DFT results

r²SCAN+rVV10 run on Ir(111) on CaTiO3(001) (orthorhombic perovskite structure) (remark: this method failed a lab check: a work of adhesion's change between two substrates) finished: ideal work of separation = 1.09 J/m^2, work of adhesion (limited to the metal's work of cohesion) = 1.09 J/m^2, contact angle = 129 degrees
r²SCAN+rVV10 run on body-centered tetragonal In (101) on a D03 Fe3Si (100) substrate, fit 2 finished: ideal work of separation = 2.56 J/m^2, shortest nearest-neighbor distance across the interface = 2.64 angstrom, contact potential difference (CPD) = -0.288 eV
r²SCAN+rVV10 run on rhombohedral NaScO2 (10-11) on a hexagonal MoS2 (0001) substrate, fit 2 finished: ideal work of separation = 0.328 J/m^2, shortest nearest-neighbor distance across the interface = 2.71 angstrom, interface dipole = -0.737 eV
r²SCAN+rVV10 run on cubic ZrRu (100) on a body-centered tetragonal In (001) substrate finished: ideal work of separation = 3.48 J/m^2, shortest nearest-neighbor distance across the interface = 2.85 angstrom, contact potential difference (CPD) = 0.149 eV